Calculated properties

Mg₂In₃MnS₈ (#166), neutral S self-interstitial (Sᵢ), 28-atom supercell by PBEsol+DMFT => maximum dynamically screened moment of a d shell in the paramagnetic state 3.927 μ_B, maximum short-time (τ = 0) d-shell moment 4.043 μ_B
TiMnSb(1 0 0) slab (#129), film thickness 4.1 Å by PBEsol+DMFT => maximum dynamically screened moment of a d shell in the paramagnetic state 0.686 μ_B, maximum short-time (τ = 0) d-shell moment 2.045 μ_B, quasiparticle mass enhancement factor m*/m_b 1.692
K₃MnH₅ (#140), neutral K vacancy (VK) (10-fold site), 36-atom supercell by PBEsol+DMFT (remark: not the ground state) => maximum dynamically screened moment of a d shell in the paramagnetic state 4.688 μ_B, maximum short-time (τ = 0) d-shell moment 4.723 μ_B
TiMo₅PtAl (#25) by PBEsol+DMFT => maximum dynamically screened moment of a d shell in the paramagnetic state 0.153 μ_B, maximum short-time (τ = 0) d-shell moment 1.778 μ_B